First-principles data

| compound | system | theory | remark | mean tilt angle θ of the tails relative to the surface normal [degrees] |
|---|---|---|---|---|
| bare Pt(111) | ordered monolayer of the phosphonic acid C4H11O3P (R-PO(OH)2 → RPO3* + H2, R = butyl), 4.28 molecules per nm², 2 per cell | rev-vdW-DF2 | this kind of calculation missed its lab check; such tilts were far too large | 42.5 |
| pristine (110) facet of Nb | ordered monolayer of the phosphonic acid C18H39O3P (R-PO(OH)2 → RPO3H* + ½ H2, R = octadecyl), Γ = 3.72 molecules nm⁻², 2/cell | rev-vdW-DF2 | this kind of calculation missed its lab check; such tilts were far too large | 49 |
| clean wurtzite ZnO(10-10) slab | ordered monolayer of the carboxylic acid C19H38O2 (R-COOH → RCOO* + H*, R = octadecyl, H* on a surface anion), Γ = 3.98 molecules nm⁻², 2/cell | rev-vdW-DF2 | this kind of calculation missed its lab check; such tilts were far too large | 46.5 |
| pristine (111) facet of Al | ordered monolayer of the carboxylic acid C7HF5O2 (R-COOH → RCOO* + ½ H2, R = pentafluorophenyl), Γ = 4.15 molecules nm⁻², 2/cell | rev-vdW-DF2 | this kind of calculation missed its lab check; such tilts were far too large | 6 |
| bare CoSi2(111), ending in a Si-Co-Si trilayer | ordered monolayer of the thiol C6H6S (R-SH → RS* + ½ H2, R = phenyl), Γ = 3.28 molecules nm⁻², 2/cell | rev-vdW-DF2 | this kind of calculation missed its lab check; such tilts were far too large | 48.5 |
| pristine (110) facet of Mo | ordered monolayer of the carboxylic acid C8H8O2 (R-COOH → RCOO* + ½ H2, R = benzyl), Γ = 4.77 molecules nm⁻², 2/cell | rev-vdW-DF2 | this kind of calculation missed its lab check; such tilts were far too large; a carboxylate has bent over, and binds through its carbon too | 22 |
| pristine (111) facet of Ir | ordered monolayer of the thiol C12H23F3S (R-SH → RS* + ½ H2, R = 12,12,12-trifluorododecyl), Γ = 4.49 molecules nm⁻², 2/cell | rev-vdW-DF2 | this kind of calculation missed its lab check; such tilts were far too large | 38 |
| bare tetragonal SrTiO3(001), SrO-ended | ordered monolayer of the phosphonic acid C18H39O3P (R-PO(OH)2 → RPO3H* + H*, R = octadecyl, H* on a surface anion), Γ = 2.2 molecules nm⁻², 2/cell | rev-vdW-DF2 | this kind of calculation missed its lab check; such tilts were far too large; protons moved, so the layer isn't quite the equation's product; includes a rearrangement of the surface | 67 |
| bare (10-10)-oriented AlN surface | ordered monolayer of the carboxylic acid C7H5F9O2 (R-COOH → RCOO* + H*, R = 1H,1H,2H,2H-perfluorohexyl, H* on a surface anion), Γ = 2.59 molecules nm⁻², 2/cell | rev-vdW-DF2 | this kind of calculation missed its lab check; such tilts were far too large | 62.5 |
| bare Rh(111) | ordered monolayer of C6H6O (R-OH → RO* + ½ H2, R = phenyl), 4.6 molecules per nm², 2 per cell | rev-vdW-DF2 | this kind of calculation missed its lab check; such tilts were far too large | 33.5 |
| pristine (0001) surface of hexagonal La2O3 | ordered monolayer of the alcohol C8H18O (R-OH → RO* + H*, R = octyl, H* on a surface anion), Γ = 4.99 molecules nm⁻², 2/cell | rev-vdW-DF2 | this kind of calculation missed its lab check; such tilts were far too large; includes a rearrangement of the surface | 41.5 |
| pristine (0001) facet of Co | ordered monolayer of the alcohol C18H38O (R-OH → RO* + ½ H2, R = octadecyl), Γ = 5.44 molecules nm⁻², 2/cell | rev-vdW-DF2 | this kind of calculation missed its lab check; such tilts were far too large | 21 |
| bare Re(0001) | ordered monolayer of the phosphonic acid C6H7O3P (R-PO(OH)2 → RPO3H* + ½ H2, R = phenyl), 3.81 molecules per nm², 2 per cell | rev-vdW-DF2 | this kind of calculation missed its lab check; such tilts were far too large | 2 |
| bare TiO2(110) in the rutile structure | ordered monolayer of the thiol C11H24S (R-SH → RS* + H*, R = undecyl, H* on a surface anion), Γ = 5.23 molecules nm⁻², 2/cell | rev-vdW-DF2 | this kind of calculation missed its lab check; sensitive to the slab's thickness; such tilts were far too large; not every molecule is bonded to the surface; protons moved, so the layer isn't quite the equation's product | 27 |
| bare (110)-oriented NiAl surface | ordered monolayer of the alkyne C8H6 (R-C≡CH → RCC* + ½ H2, R = phenyl), Γ = 4.33 molecules nm⁻², 2/cell | rev-vdW-DF2 | this kind of calculation missed its lab check; such tilts were far too large | 22.5 |
| bare (10-10)-oriented GaN surface | ordered monolayer of the phosphonic acid C18H39O3P (R-PO(OH)2 → RPO3H* + H*, R = octadecyl, H* on a surface anion), Γ = 2.43 molecules nm⁻², 2/cell | rev-vdW-DF2 | this kind of calculation missed its lab check; such tilts were far too large; protons moved, so the layer isn't quite the equation's product | 63.5 |
| adsorbate-free β-phase Ga2O3(010) | ordered monolayer of the alcohol C10H5F17O (R-OH → RO* + H*, R = 1H,1H,2H,2H-perfluorodecyl, H* on a surface anion), Γ = 2.91 molecules nm⁻², 2/cell | rev-vdW-DF2 | this kind of calculation missed its lab check; such tilts were far too large | 42 |
| 4H-SiC(0001), with one OH on each top Si atom | ordered monolayer of the silanetriol C4H12O3Si (O-H* + R-Si(OH)3 → O-Si(OH)2R* + H2O, R = butyl), 3.49 molecules per nm², 2 per cell | rev-vdW-DF2 | this kind of calculation missed its lab check; on the hexagonally stacked one of this polytype's two terraces; such tilts were far too large; the silanes aren't cross-linked | 22 |
| bare (100)-oriented TiN surface | ordered monolayer of the alcohol C18H38O (R-OH → RO* + ½ H2, R = octadecyl), Γ = 3.2 molecules nm⁻², 2/cell | rev-vdW-DF2 | this kind of calculation missed its lab check; such tilts were far too large | 56 |
| bare (100)-oriented MgO surface | ordered monolayer of the thiol C6H6S (R-SH → RS* + H*, R = phenyl, H* on a surface anion), Γ = 3.25 molecules nm⁻², 2/cell | rev-vdW-DF2 | this kind of calculation missed its lab check; such tilts were far too large; protons moved, so the layer isn't quite the equation's product | 63 |